First-principles data

- cubic Fe$_{5}$O$_{7}$ in No. 216: r2SCAN+U density ρ 4.13 g cm⁻³, energy relative to the most stable decomposition products 165 meV per atom
- Ba7Bi8O24 in R32: r2SCAN, for the best-conducting or the mean polarisation (remark: above a zero of ε1 at 0.53 eV that is too damped to count) lowest plasmon energy for the electric field along the most conductive direction or averaged over directions 1.73 eV
- orthorhombic GeSi$_{2}$O$_{6}$ in No. 19: DFT (r2SCAN) static dielectric constant 4.4
- monoclinic Hg$_{3}$Mg$_{3}$Rb$_{4}$Te$_{8}$ in No. 5: Boltzmann equation in r2SCAN+rVV10 mean phonon Γ/ω at 300 K (r2SCAN BTE) 8.36 %
- orthorhombic YNaB$_{8}$ in No. 65: DFT (r2SCAN) density ρ 3.24 g cm⁻³, energy relative to the most stable decomposition products 47 meV per atom, cohesive energy per atom 5.83 eV atom⁻¹, electronic DOS g(E$_{F}$) 0.12 per eV per atom
- rhombohedral Zr$_{2}$CI$_{2}$ in No. 166: r2SCAN+D4 cell volume per atom 23.4 A^3/atom
- WSeS in P-6m2, (0001) surface: r2SCAN+rVV10 surface energy γ 0.20 J m⁻²
- hexagonal MoWSe$_{2}$S$_{2}$ in No. 187: HSE06+D3 cell volume per atom 17.7 A^3/atom
- Nb3SiO6F6 in Im-3m, (411) surface: DFT (r2SCAN) surface energy γ 0.61 J m⁻²
- ScCo4Cd in F-43m, (100) surface: DFT (r2SCAN) surface energy γ 2.05 J m⁻²
- cubic NiCsF$_{3}$ in No. 221: hybrid DFT (HSE06) E$_{f}$ -2.58 eV atom⁻¹
- rhombohedral B$_{6}$TeO$_{12}$ in No. 148: hybrid DFT (HSE06) net spin moment 0.00 Bohr magnetons per atom